DFT-PBEsol gives Al-site Ti impurity at the edge dislocation (b = 1/2⟨110⟩) in Al (Fm-3m) (b = 1/2⟨110⟩, line direction ⟨112⟩, slip plane (111), defect spacing of 9.8 Å along the line) a distance from Ti to its nearest atom (in the bulk) of 2.81 Å and a Löwdin charge of Ti (in the bulk) of 0.49 e.

DFT-r2SCAN gives Ti dopant on the Si lattice site at the Shockley partial with 90° between its line and Burgers vector in Si (Fd-3m) (Burgers vector 1/6⟨112⟩, line along ⟨110⟩, glide plane (111), core structure: glide set, with the double-period reconstruction, one defect per 15.4 Å of line) a distance from Ti to its nearest atom (in the bulk, charge 0) of 2.5 Å, a Löwdin charge of Ti (in the bulk, charge 0) of 0.92 e and a relaxation volume (in the bulk, charge 0) of 9.2 Å³.